With DFT (r2SCAN), we obtain for Rh4WTi5 [#123] a nearest-neighbour Ti–Rh distance of 2.64 Å and a nearest-neighbour Ti–W distance of 2.69 Å. With DFT (r2SCAN), we obtain for In2PdSrSi [#107] a nearest-neighbour Pd–Si distance of 2.38 Å, a nearest-neighbour Pd–In distance of 2.74 Å and a nearest-neighbour Sr–Si distance of 3.32 Å. Calculations on Sn2Bi2Se5 [#164] with r2SCAN+rVV10 yield a nearest-neighbour Bi–Se distance of 2.85 Å and a nearest-neighbour Sn–Se distance of 2.97 Å. Calculations on AcCe2LaN4 [#10] with DFT (r2SCAN) yield a nearest-neighbour Ce–N distance of 2.51 Å, a nearest-neighbour La–N distance of 2.68 Å and a nearest-neighbour Ac–N distance of 2.72 Å. Calculations on RhHfGe [#62] with DFT (r2SCAN) yield a nearest-neighbour Rh–Ge distance of 2.49 Å and a nearest-neighbour Hf–Ge distance of 2.79 Å. Calculations on NpKGeBr6 [#163] with r2SCAN+U yield a nearest-neighbour Ge–Br distance of 2.82 Å, a nearest-neighbour Np–Br distance of 2.91 Å and a nearest-neighbour K–Br distance of 3.31 Å. With r2SCAN+rVV10, we obtain for IrAuI4 [#15] a nearest-neighbour Au–I distance of 2.57 Å and a nearest-neighbour Ir–I distance of 2.66 Å. Calculations on InY3Rb4O8 [#166] with DFT (r2SCAN) yield a nearest-neighbour In–O distance of 2.28 Å, a nearest-neighbour Y–O distance of 2.29 Å and a nearest-neighbour Rb–O distance of 2.88 Å. With DFT (r2SCAN), we obtain for Mn8WNb3 [#156] a NN Mn–Mn separation of 2.41 Å, a nearest-neighbour Nb–Mn distance of 2.86 Å and a nearest-neighbour Nb–W distance of 2.87 Å. With DFT (r2SCAN), we obtain for ScY2As2 [#127] a nearest-neighbour Y–As distance of 2.85 Å and a nearest-neighbour Sc–As distance of 2.86 Å. With DFT (r2SCAN), we obtain for Cu7Hf2 [#12] a NN Cu–Cu separation of 2.37 Å and a nearest-neighbour Hf–Cu distance of 2.76 Å. Calculations on Al4Pd2YBa [#38] with DFT (r2SCAN) yield a nearest-neighbour Pd–Al distance of 2.52 Å, a nearest-neighbour Y–Pd distance of 3.02 Å and a nearest-neighbour Ba–Pd distance of 3.04 Å. With DFT (r2SCAN), we obtain for Al2ZnSc [#40] a NN Al–Al separation of 2.76 Å, a nearest-neighbour Zn–Al distance of 2.76 Å and a nearest-neighbour Sc–Al distance of 2.88 Å. Calculations on CaZn2Ga2 [I4/mmm] with DFT (r2SCAN) yield a NN Zn–Zn separation of 2.44 Å, a nearest-neighbour Zn–Ga distance of 2.57 Å and a nearest-neighbour Ca–Zn distance of 3.17 Å. Calculations on FeSc2TiO6 [P1] with r2SCAN+U yield a nearest-neighbour Ti–O distance of 1.90 Å, a nearest-neighbour Fe–O distance of 2.00 Å and a nearest-neighbour Sc–O distance of 2.03 Å. Calculations on CrThO4(IO3)2 [P212121] with DFT (r2SCAN) yield a nearest-neighbour Cr–O distance of 1.62 Å, a nearest-neighbour I–O distance of 1.80 Å and a nearest-neighbour Th–O distance of 2.36 Å. With DFT (r2SCAN), we obtain for Pt5AgZn6 [Cmmm] a nearest-neighbour Pt–Zn distance of 2.64 Å and a nearest-neighbour Ag–Zn distance of 2.71 Å. Calculations on C5H11Cl2NO2PtS [#1] with r2SCAN+rVV10 yield a nearest-neighbour H–O distance of 1.01 Å, a nearest-neighbour N–H distance of 1.02 Å, a nearest-neighbour H–C distance of 1.09 Å, a nearest-neighbour C–O distance of 1.23 Å, a nearest-neighbour C–S distance of 1.80 Å and a nearest-neighbour N–Pt distance of 2.04 Å. With DFT (r2SCAN), we obtain for Sc2B3C2 [Cmmm] a nearest-neighbour B–C distance of 1.42 Å and a nearest-neighbour Sc–C distance of 2.36 Å. Calculations on AuAgZrHf [#99] with DFT (r2SCAN) yield a nearest-neighbour Hf–Au distance of 2.86 Å, a nearest-neighbour Ag–Au distance of 2.91 Å and a nearest-neighbour Zr–Ag distance of 2.92 Å. Calculations on AlMoV6 [#38] with DFT (r2SCAN) yield a NN V–V separation of 2.52 Å, a nearest-neighbour V–Mo distance of 2.60 Å and a nearest-neighbour V–Al distance of 2.61 Å. Calculations on Na3MnSiO7B [#11] with r2SCAN+U yield a nearest-neighbour B–O distance of 1.32 Å, a nearest-neighbour Si–O distance of 1.61 Å, a nearest-neighbour Mn–O distance of 1.89 Å and a nearest-neighbour Na–O distance of 2.24 Å. Calculations on Pb2NiZr6 [#189] with DFT (r2SCAN) yield a nearest-neighbour Zr–Ni distance of 2.62 Å and a nearest-neighbour Zr–Pb distance of 3.05 Å. With DFT (r2SCAN), we obtain for Al4Ga3ZnCa2 [#115] a nearest-neighbour Ga–Al distance of 2.49 Å, a nearest-neighbour Zn–Al distance of 2.57 Å and a nearest-neighbour Ca–Al distance of 3.24 Å.